{"formula": "SnPt6Mg", "sg": "P4/mmm", "xc": "PBEsol", "elastic constant C33 [GPa]": 301.7, "elastic constant C44 [GPa]": 101.3, "Poisson's ratio (Hill average)": 0.332, "longitudinal speed of sound in a polycrystal [km/s]": 4.361, "transverse speed of sound in a polycrystal [km/s]": 2.185, "elastic Debye temperature [K]": 292.7}
{"formula": "Au2LaSrSb2", "sg": "P-3m1", "xc": "PBEsol", "elastic constant C33 [GPa]": 66.88, "elastic constant C44 [GPa]": 29.43, "Drude plasma energy (mean over directions) [eV]": 2.688, "Drude plasma energy (in the basal plane) [eV]": 3.142, "resistivity times mean free path, ρλ (mean over directions) [10⁻¹⁶ Ω m²]": 31.72, "resistivity times mean free path, ρλ (in the basal plane) [10⁻¹⁶ Ω m²]": 23.92}
{"formula": "SnZr4C2Se", "sg": "P-6m2", "xc": "PBEsol", "elastic constant C33 [GPa]": 274.2, "elastic constant C44 [GPa]": 113.9, "Poisson's ratio (Hill average)": 0.231, "longitudinal speed of sound in a polycrystal [km/s]": 6.189, "transverse speed of sound in a polycrystal [km/s]": 3.660, "elastic Debye temperature [K]": 471.2}
{"formula": "Al3Zn2Ba", "sg": "P6/mmm", "xc": "PBEsol", "elastic constant C33 [GPa]": 116.2, "elastic constant C44 [GPa]": 45.94, "Drude plasma energy (mean over directions) [eV]": 5.945, "Drude plasma energy (in the basal plane) [eV]": 5.824, "Drude plasma energy (along c) [eV]": 6.181, "resistivity times mean free path, ρλ (mean over directions) [10⁻¹⁶ Ω m²]": 11.97}
{"formula": "ZrTaAlC", "sg": "P-6m2", "xc": "PBEsol", "elastic constant C33 [GPa]": 275.9, "elastic constant C44 [GPa]": 122.0, "Poisson's ratio (Hill average)": 0.232, "longitudinal speed of sound in a polycrystal [km/s]": 6.113, "transverse speed of sound in a polycrystal [km/s]": 3.610, "elastic Debye temperature [K]": 479.0}
{"formula": "CaAsS3", "sg": "R-3", "xc": "LDA", "elastic constant C33 [GPa]": 31.13, "elastic constant C44 [GPa]": 12.12, "highest zone-centre vibration of the computed cell [cm⁻¹]": 410.7, "Poisson's ratio (Hill average)": 0.265}
{"formula": "V2TiSiC4", "sg": "P3m1", "xc": "PBEsol", "elastic constant C33 [GPa]": 333.9, "elastic constant C44 [GPa]": 41.08, "Poisson's ratio (Hill average)": 0.353, "longitudinal speed of sound in a polycrystal [km/s]": 8.430, "transverse speed of sound in a polycrystal [km/s]": 4.020, "elastic Debye temperature [K]": 599.1}
{"formula": "Al2Zn2La", "sg": "P4/mmm", "xc": "HSE06", "elastic constant C33 [GPa]": 136.5, "elastic constant C44 [GPa]": 78.43, "Poisson's ratio (Hill average)": 0.179, "longitudinal speed of sound in a polycrystal [km/s]": 5.460, "transverse speed of sound in a polycrystal [km/s]": 3.413, "elastic Debye temperature [K]": 411.8}
{"formula": "Al3CoSc3Si2", "sg": "P-62m", "xc": "PBEsol", "elastic constant C33 [GPa]": 208.6, "elastic constant C44 [GPa]": 113.7, "Poisson's ratio (Hill average)": 0.188, "longitudinal speed of sound in a polycrystal [km/s]": 7.891, "transverse speed of sound in a polycrystal [km/s]": 4.891, "elastic Debye temperature [K]": 635.5}
{"formula": "HfSnSe3Te", "sg": "P3m1", "xc": "rVV10", "elastic constant C33 [GPa]": 37.58, "elastic constant C44 [GPa]": 8.74, "Poisson's ratio (Hill average)": 0.275}
{"formula": "SnNbHf", "sg": "I4/mmm", "xc": "PBEsol", "elastic constant C33 [GPa]": 253.2, "elastic constant C44 [GPa]": 34.92, "Poisson's ratio (Hill average)": 0.372}
{"formula": "Al4CoRu2", "sg": "R-3m", "xc": "HSE06", "elastic constant C33 [GPa]": 296.6, "elastic constant C44 [GPa]": 64.99, "Poisson's ratio (Hill average)": 0.306, "longitudinal speed of sound in a polycrystal [km/s]": 6.608, "transverse speed of sound in a polycrystal [km/s]": 3.496, "elastic Debye temperature [K]": 483.1}
{"formula": "KLaO2", "sg": "P63/mmc", "xc": "HSE06", "elastic constant C33 [GPa]": 103.7, "elastic constant C44 [GPa]": 16.17, "Poisson's ratio (Hill average)": 0.295, "longitudinal speed of sound in a polycrystal [km/s]": 4.944, "transverse speed of sound in a polycrystal [km/s]": 2.666, "elastic Debye temperature [K]": 334.0}
{"formula": "HgSnSe", "sg": "P3m1", "xc": "HISS", "elastic constant C33 [GPa]": 18.14, "elastic constant C44 [GPa]": 7.27, "Poisson's ratio (Hill average)": 0.347, "longitudinal speed of sound in a polycrystal [km/s]": 2.054, "transverse speed of sound in a polycrystal [km/s]": 0.995, "elastic Debye temperature [K]": 108.2}
{"formula": "Nb4Ti", "sg": "R-3m", "xc": "PBEsol", "elastic constant C33 [GPa]": 217.3, "elastic constant C44 [GPa]": 39.68, "Drude plasma energy (mean over directions) [eV]": 5.792, "Drude plasma energy (in the basal plane) [eV]": 5.931, "Drude plasma energy (along c) [eV]": 5.503, "resistivity times mean free path, ρλ (mean over directions) [10⁻¹⁶ Ω m²]": 6.106}
{"formula": "Ge3S2Se4", "sg": "P3m1", "xc": "rVV10", "elastic constant C33 [GPa]": 34.44, "elastic constant C44 [GPa]": 8.09, "Poisson's ratio (Hill average)": 0.310}
{"formula": "Ru4NbTaTi2", "sg": "P4/mmm", "xc": "PBEsol", "elastic constant C33 [GPa]": 325.9, "elastic constant C44 [GPa]": 88.19, "Poisson's ratio (Hill average)": 0.362, "longitudinal speed of sound in a polycrystal [km/s]": 5.692, "transverse speed of sound in a polycrystal [km/s]": 2.651, "elastic Debye temperature [K]": 361.7}
{"formula": "Ag4Au", "sg": "I4/m", "xc": "PBEsol", "elastic constant C33 [GPa]": 156.2, "elastic constant C44 [GPa]": 51.93, "Poisson's ratio (Hill average)": 0.373, "longitudinal speed of sound in a polycrystal [km/s]": 3.771, "transverse speed of sound in a polycrystal [km/s]": 1.698, "elastic Debye temperature [K]": 223.0}
{"formula": "Ba2PdH4", "sg": "I4/mmm", "xc": "PBEsol", "elastic constant C33 [GPa]": 52.03, "elastic constant C44 [GPa]": 5.39, "Poisson's ratio (Hill average)": 0.341, "longitudinal speed of sound in a polycrystal [km/s]": 3.043, "transverse speed of sound in a polycrystal [km/s]": 1.495, "elastic Debye temperature [K]": 195.1}
{"formula": "InK4I5", "sg": "I4/m", "xc": "PBEsol", "elastic constant C33 [GPa]": 32.82, "elastic constant C44 [GPa]": 3.08, "highest zone-centre vibration of the computed cell [cm⁻¹]": 109.9, "Poisson's ratio (Hill average)": 0.302, "longitudinal speed of sound in a polycrystal [km/s]": 2.451, "transverse speed of sound in a polycrystal [km/s]": 1.306}
{"formula": "AlRhF6", "sg": "R-3", "xc": "PBEsol", "elastic constant C33 [GPa]": 129.1, "elastic constant C44 [GPa]": 77.13, "Poisson's ratio (Hill average)": 0.137, "longitudinal speed of sound in a polycrystal [km/s]": 4.985, "transverse speed of sound in a polycrystal [km/s]": 3.234, "elastic Debye temperature [K]": 471.4}
{"formula": "SnAuBa", "sg": "P6_3/mmc", "xc": "HSE06", "elastic constant C33 [GPa]": 47.15, "elastic constant C44 [GPa]": 16.93, "Poisson's ratio (Hill average)": 0.387, "longitudinal speed of sound in a polycrystal [km/s]": 2.715, "transverse speed of sound in a polycrystal [km/s]": 1.166, "elastic Debye temperature [K]": 122.8}
{"formula": "AlCu3S4", "sg": "I-42m", "xc": "PBEsol", "elastic constant C33 [GPa]": 119.4, "elastic constant C44 [GPa]": 35.91, "Poisson's ratio (Hill average)": 0.383, "longitudinal speed of sound in a polycrystal [km/s]": 5.508, "transverse speed of sound in a polycrystal [km/s]": 2.395, "elastic Debye temperature [K]": 310.1}
{"formula": "Cu4PtLa", "sg": "P-6m2", "xc": "PBEsol", "elastic constant C33 [GPa]": 224.7, "elastic constant C44 [GPa]": 37.51, "Drude plasma energy (mean over directions) [eV]": 4.206, "Drude plasma energy (in the basal plane) [eV]": 3.391, "Drude plasma energy (along c) [eV]": 5.483, "resistivity times mean free path, ρλ (mean over directions) [10⁻¹⁶ Ω m²]": 14.97}